DFT results

[HSE12] MnTiSb2 (P-3m1): density of states within about 0.2 eV of the Fermi level = 0.244 states/eV per atom, spin polarisation near the Fermi level = 15.26 %, shear modulus (Hill average) = 43.19 GPa, Young's modulus (Hill average) = 106.8 GPa, elastic constant C11 = 113.3 GPa, elastic constant C12 = 44.48 GPa
[DFT-PBEsol] ScTi4Tl5 (P4/mmm): net magnetic moment = 0.05 μB/atom